{"compound": "Hf1 Se6 Te2 Zr3", "space_group": "#156", "system": "P incorporated on the Se sublattice (P_Se) (site 2 of 6), 1-in-18 replacement", "method": "rVV10", "electronic DOS in a window of about ±0.4 eV centered on the Fermi energy [states/eV per atom]": 0.222}
{"compound": "Al4 Sc1 Y1", "space_group": "#216", "system": "Zr incorporated on the Sc sublattice (Zr_Sc), 1-in-8 replacement", "method": "LDA", "electronic DOS in a window of about ±0.4 eV centered on the Fermi energy [states/eV per atom]": 0.545}
{"compound": "Al1 Ca2 Sr1", "space_group": "#123", "system": "neutral antisite Sr on the Ca sublattice (Sr_Ca), 32-atom supercell", "method": "BEEF-vdW", "electronic DOS in a window of about ±0.4 eV centered on the Fermi energy [states/eV per atom]": 0.941}
{"compound": "Ge3 La2 Rh4 Sc1", "space_group": "#21", "method": "HISS", "electronic DOS in a window of about ±0.4 eV centered on the Fermi energy [states/eV per atom]": 0.411}
{"compound": "Co2AgCu2", "space_group": "P3m1", "system": "Li substituting for Ag (site 2 of 2), 25% Li", "method": "HSE06", "electronic DOS in a window of about ±0.4 eV centered on the Fermi energy [states/eV per atom]": 0.309, "spin polarization around the Fermi energy [%]": -26.43, "net magnetic moment of the simulation cell (spin only) [μB]": 16.02, "maximum atom-resolved spin moment [μB]": 2.184}
{"compound": "Bi2 Cu2 In1 O4 Se2", "space_group": "#139", "method": "HSE06", "electronic DOS in a window of about ±0.4 eV centered on the Fermi energy [states/eV per atom]": 0.167}
{"compound": "Ti2RuAu", "space_group": "P4/mmm", "system": "Hf substituting for Ti, 1 in 16", "method": "r²SCAN", "electronic DOS in a window of about ±0.4 eV centered on the Fermi energy [states/eV per atom]": 0.843}
{"compound": "Au5 Sn1 Y6", "space_group": "#65", "method": "r²SCAN+SOC", "electronic DOS in a window of about ±0.4 eV centered on the Fermi energy [states/eV per atom]": 0.584}